{"compound": "Sc2Ni2Ag", "space_group": "P4/mbm", "method": "r²SCAN", "bandwidth of hyperbolic dispersion [eV]": 0.00, "average imaginary part of the interband relative permittivity (800–2500 nm)": 39}
{"compound": "CsAgMgBr4", "space_group": "P21/m", "method": "r2SCAN+rVV10", "b-axis hole effective mass [m0]": 0.60}
{"compound": "BiMnO(PO4)", "space_group": "P21/c", "method": "r2SCAN+U", "magnitude of the Mn quadrupole coupling constant [MHz]": 22.1, "Mn NQR frequency ν_NQR (highest line) [MHz]": 5.90, "electric field gradient V_zz at P [×10²¹ V/m²]": -0.74, "electric field gradient asymmetry η at the phosphorus nucleus": 0.26}
{"compound": "Na3Cd2ZrO6", "space_group": "C2/m", "method": "r²SCAN", "volume per atom [Å³/atom]": 12.8}
{"compound": "Ag5Se2F", "space_group": "Cm", "method": "r²SCAN", "remark": "elastically unstable", "single-crystal elastic constant C46 [GPa]": -3.3}
{"compound": "ordered Hg0.5Zn0.5Te", "space_group": "P-4m2", "method": "r2SCAN+rVV10 shifted to the HSE06 gap", "calculated blueshift of the absorption onset from the bandgap [eV]": 0.05, "direct absorption edge (α = 10 μm⁻¹) [eV]": 2.24, "α at 589 nm (direct transitions only) [per μm]": 7.4, "ideal solar cell efficiency η (thickness L = 0.5 μm, direct absorption) [%]": 28.8}
{"compound": "Ra2LaPaO6", "space_group": "C2/m", "method": "r²SCAN", "⟨V_Bader⟩(Ra) [Å3]": 28.1, "⟨V_Bader⟩(La) [Å3]": 18.3, "⟨V_Bader⟩(Pa) [Å3]": 15.5, "⟨V_Bader⟩(O) [Å3]": 15.8}
{"compound": "Ni2IrSn4", "space_group": "C2/m", "method": "r²SCAN", "single-crystal elastic constant C46 [GPa]": 13.7}
{"compound": "Sr2Zn5Ge", "space_group": "Cmcm", "method": "r²SCAN", "electric field gradient V_zz at Ge [×10²¹ V/m²]": -5.84, "electric field gradient asymmetry η at the germanium nucleus": 0.05, "magnitude of the Ge quadrupole coupling constant [MHz]": 27.7, "Ge NQR frequency ν_NQR (highest line) [MHz]": 4.61}
{"compound": "BaZrWO6", "space_group": "P-31c", "method": "r²SCAN", "enthalpy of formation [eV/atom]": -3.07}
{"compound": "SrIrPdGaSn", "space_group": "P4/nmm", "method": "r²SCAN", "magnitude of the Pd quadrupole coupling constant [MHz]": 70.7, "Pd NQR frequency ν_NQR (highest line) [MHz]": 21.2, "electric field gradient V_zz at Ga [×10²¹ V/m²]": 5.06, "electric field gradient asymmetry η at the gallium nucleus": 0.00, "magnitude of the Ga quadrupole coupling constant [MHz]": 20.9, "Ga NQR frequency ν_NQR (highest line) [MHz]": 10.5}
{"compound": "Ba8IrAu2", "space_group": "C2/m", "method": "r²SCAN", "Ba 5p PDOS per atom integrated over occupied states": 6.0, "barycentre of the filled part of the Ba 5p band referenced to the Fermi energy [eV]": -14.39, "Ir 5d PDOS per atom integrated over occupied states": 8.9, "barycentre of the filled part of the Ir 5d band referenced to the Fermi energy [eV]": -1.88, "Au 5d PDOS per atom integrated over occupied states": 9.8, "barycentre of the filled part of the Au 5d band referenced to the Fermi energy [eV]": -4.77}
{"compound": "C5H11NO2S", "space_group": "C2/c", "method": "r2SCAN+rVV10", "mean Bader charge on carbon atoms [e]": 0.37, "mean Bader charge on hydrogen atoms [e]": 0.17, "mean Bader charge on oxygen atoms [e]": -1.28, "mean Bader charge on nitrogen atoms [e]": -1.19, "mean Bader charge on sulfur atoms [e]": -0.03}
{"compound": "Ba2InCrTe5", "space_group": "Cmc21", "method": "r2SCAN+rVV10 shifted to the HSE06 gap", "index of refraction along a at a wavelength of 589 nm": 3.08, "refractive index at 589 nm for light polarized along b": 2.96, "index of refraction along c at a wavelength of 589 nm": 3.11}
{"compound": "Ba2Pd6ZnB", "space_group": "R-3m", "method": "r²SCAN", "rigidity modulus [GPa]": 29.0, "Young's modulus E [GPa]": 78.6, "Poisson coefficient": 0.35, "mass density [g/cc]": 8.44, "K [GPa]": 89.1, "universal anisotropy index A^U": 0.39}
{"compound": "Sc5RuAu4", "space_group": "P4/mmm", "method": "r²SCAN", "rigidity modulus [GPa]": 43.0, "Young's modulus E [GPa]": 116, "Poisson coefficient": 0.34, "mass density [g/cc]": 9.88, "K [GPa]": 123, "universal anisotropy index A^U": 0.19}